| crystal | functional | remark | segregation energy from the Rh lattice interior, most stable bulk site as reference (negative = stable segregation) [eV] |
|---|---|---|---|
| N diffusion along the Rh Σ5(001) twist GB (fcc) | r2SCAN | this method missed its lab check | -1.03 |